With optB88-vdW, we obtain for WReSe4 in Cm a volume of 21.4 Å³ per atom.